First-principles data

Formula & Symmetry & System & Functional & Work function [eV] \\
\hline
cubic perovskite LaO3Ti & - & (310) slab, terminated by LaTiO over 2 O & r²SCAN & 2.30 \\
Zr6TiBi2 & P-62m & (11-20) surface, ending in Zr over 2 Zr and TiBi2 & r²SCAN & 3.42 \\
C14 MoBe2 & P63/mmc & (10-11) surface, ending in Mo over 2 Be & r²SCAN & 3.99 \\
SrLaGa3 & Cmcm & (130) surface, ending in Sr over La & r²SCAN & 2.32 \\